First-principles data

Task: estimate the PET-OMat-S (machine-learned potential) result for tetragonal Tl2Ru3IrSc6 in No. 107.
Answer: heat of formation -0.59 eV atom⁻¹

Q: What does PBEsol+D3(BJ) give for monoclinic Ag3SbS2Te2 in No. 5 (remark: doubtful: it includes the strain energy of another functional's geometry)?
A: The heat of formation is 0.04 eV atom⁻¹.